crystal; symmetry; case; functional; result; measured
BaCuZn3; Pm-3m; -; SG4; "Poisson's ratio (Hill average) 0.272; longitudinal speed of sound in a polycrystal 3.841 km/s; transverse speed of sound in a polycrystal 2.149 km/s; elastic Debye temperature 257.0 K"; -
antiperovskite La₃InO; -; -; r2SCAN; "Poisson's ratio (Hill average) 0.260; longitudinal speed of sound in a polycrystal 4.231 km/s; transverse speed of sound in a polycrystal 2.409 km/s; elastic Debye temperature 268.2 K"; -
MoMnIrGe; #216; -; LDA; "Poisson's ratio (Hill average) 0.334; longitudinal speed of sound in a polycrystal 5.541 km/s; transverse speed of sound in a polycrystal 2.768 km/s; elastic Debye temperature 389.9 K"; -
He (helium); #225; external pressure of 4 GPa; LDA; Poisson's ratio (Hill average) 0.305; -
TaRuFeAl; F-43m; -; N12; "Poisson's ratio (Hill average) 0.251; longitudinal speed of sound in a polycrystal 6.307 km/s; transverse speed of sound in a polycrystal 3.635 km/s; elastic Debye temperature 505.0 K"; -
rock-salt indium nitride; #225; -; r2SCAN; "Poisson's ratio (Hill average) 0.254; longitudinal speed of sound in a polycrystal 6.266 km/s; transverse speed of sound in a polycrystal 3.599 km/s; elastic Debye temperature 510.5 K"; InN (P63mc): Debye temperature = 660 K (calorimetric, fit over narrow temperature range, heat capacity Debye fit)
Cr3Sn; Pm-3n; -; HSE06; "Poisson's ratio (Hill average) 0.319; longitudinal speed of sound in a polycrystal 6.422 km/s; transverse speed of sound in a polycrystal 3.313 km/s; elastic Debye temperature 467.7 K"; -
Rb3RhH6; Fm-3m; -; AM05; "Poisson's ratio (Hill average) 0.243; longitudinal speed of sound in a polycrystal 3.537 km/s; transverse speed of sound in a polycrystal 2.061 km/s; elastic Debye temperature 266.9 K"; -
Al₃Ga; #221; -; r2SCAN; "Poisson's ratio (Hill average) 0.358; longitudinal speed of sound in a polycrystal 5.503 km/s; transverse speed of sound in a polycrystal 2.589 km/s; elastic Debye temperature 343.4 K"; -
RhCoCdAl; #216; -; r2SCAN; "Poisson's ratio (Hill average) 0.331; longitudinal speed of sound in a polycrystal 5.460 km/s; transverse speed of sound in a polycrystal 2.742 km/s; elastic Debye temperature 379.5 K"; -
NaTlGeF₆; #216; -; PBEsol; "Poisson's ratio (Hill average) 0.316; longitudinal speed of sound in a polycrystal 3.413 km/s; transverse speed of sound in a polycrystal 1.770 km/s; elastic Debye temperature 235.3 K"; -
CsVN2; Fd-3m; -; r2SCAN; "Poisson's ratio (Hill average) 0.312; longitudinal speed of sound in a polycrystal 6.109 km/s; transverse speed of sound in a polycrystal 3.194 km/s; elastic Debye temperature 405.5 K"; -
HfMnCoSn; #216; -; r2SCAN; "Poisson's ratio (Hill average) 0.245; longitudinal speed of sound in a polycrystal 5.421 km/s; transverse speed of sound in a polycrystal 3.148 km/s; elastic Debye temperature 423.0 K"; -
Cd3PbTe4; Pm-3m; -; PBEsol; "Poisson's ratio (Hill average) 0.303; longitudinal speed of sound in a polycrystal 3.317 km/s; transverse speed of sound in a polycrystal 1.763 km/s; elastic Debye temperature 191.8 K"; -
Cs₂NaGaBr₆; #225; -; r2SCAN; "Poisson's ratio (Hill average) 0.256; longitudinal speed of sound in a polycrystal 2.887 km/s; transverse speed of sound in a polycrystal 1.654 km/s; elastic Debye temperature 170.7 K"; -
LiYCu₄; #216; -; PBEsol; "Poisson's ratio (Hill average) 0.356; longitudinal speed of sound in a polycrystal 4.552 km/s; transverse speed of sound in a polycrystal 2.152 km/s; elastic Debye temperature 295.0 K"; -
TiRu₄In; #216; -; r2SCAN; "Poisson's ratio (Hill average) 0.389; longitudinal speed of sound in a polycrystal 5.450 km/s; transverse speed of sound in a polycrystal 2.328 km/s; elastic Debye temperature 313.6 K"; -
BaTaO3; Pm-3m; -; r2SCAN; "Poisson's ratio (Hill average) 0.279; longitudinal speed of sound in a polycrystal 6.119 km/s; transverse speed of sound in a polycrystal 3.389 km/s; elastic Debye temperature 469.3 K"; -
Cs₂SnF₆ (cesium hexafluorostannate); #225; -; PBEsol; "Poisson's ratio (Hill average) 0.324; longitudinal speed of sound in a polycrystal 2.232 km/s; transverse speed of sound in a polycrystal 1.139 km/s; elastic Debye temperature 137.2 K"; -
Cs3NaNb4O12; Im-3m; -; PBEsol; "Poisson's ratio (Hill average) 0.243; longitudinal speed of sound in a polycrystal 7.402 km/s; transverse speed of sound in a polycrystal 4.311 km/s; elastic Debye temperature 599.5 K"; -
Ca₂AlNbO₆; #225; -; LDA; "Poisson's ratio (Hill average) 0.259; longitudinal speed of sound in a polycrystal 8.851 km/s; transverse speed of sound in a polycrystal 5.047 km/s; elastic Debye temperature 753.7 K"; -
MnWP₂; #194; -; LDA; "Poisson's ratio (Hill average) 0.243; longitudinal speed of sound in a polycrystal 6.572 km/s; transverse speed of sound in a polycrystal 3.827 km/s; elastic Debye temperature 539.6 K"; -
MgH₂ (magnesium hydride); #225; -; rVV10; Poisson's ratio (Hill average) 0.360; -
vacancy-ordered double perovskite cesium tellurium chloride; -; -; HSE06; "Poisson's ratio (Hill average) 0.266; transverse speed of sound in a polycrystal 1.212 km/s; elastic Debye temperature 123.6 K"; -